DFT results

- Hg2Tl4Cl3F [C222]: r2SCAN (remark: doubtful: the cell and its end members may not have kept one structure) energy of mixing from HgTl2F2 and HgTl2Cl2 in the I4/mmm structure 28.14 meV/atom